Crystal, System, Functional, Remark, Result
"dehydrated a-SiO2 (1.4 free OH nm⁻², strained and exposed Si)", "reaction [C6H5N]H* + MoO2Cl2 → [C6H5N]MoO2Cl* + HCl at a full inhibitor layer of aniline (bound by aniline → C6H6N* + H*; 1.4 per nm²), 1.45 nm² surface unit cell, gas-phase pressure of 10 Pa", transition-state theory on r²SCAN+rVV10, not checked against measurements; one patch of a glass that a learned potential made; the slab has a lower form; with estimated vibrations, "log10 of the net rate per site in s⁻¹ at 250 °C, for this reaction in the absence of competing ones -6.3; log10 of the net rate per site in s⁻¹ at 400 °C, for this reaction in the absence of competing ones -5.2; log10 of the net rate per site in s⁻¹ at 550 °C, for this reaction in the absence of competing ones -4.4"
a-Si3N4 slab terminated by NH2 (4.3 nm⁻²) and NH (4.3 nm⁻²), "reaction N-[C4H8O]* + Hf(MeCp)2Me(OMe) → N-Hf(MeCp)2(OMe)* + [C4H8O]Me* (Hf(MeCp)2Me(OMe) = methoxo(methyl)bis(methylcyclopentadienyl)hafnium) at a full inhibitor layer of butanal (bound by butanal → C4H8O*; 0.9 per nm²), 1.16 nm² surface unit cell, gas-phase pressure of 10 Pa", transition-state theory on ωB97M-V//r²SCAN+rVV10, "not checked against measurements; a structure isn't fully relaxed; from a constrained structure, not a true saddle; its edge-sharing tetrahedra may be unusually reactive; one patch of a glass that a learned potential made; the final products' energy is unknown; the slab has a lower form; with estimated vibrations", "log10 of the net rate per site in s⁻¹ at 150 °C, for this reaction in the absence of competing ones -47.4; log10 of the net rate per site in s⁻¹ at 250 °C, for this reaction in the absence of competing ones -39.1; log10 of the net rate per site in s⁻¹ at 350 °C, for this reaction in the absence of competing ones -33.6"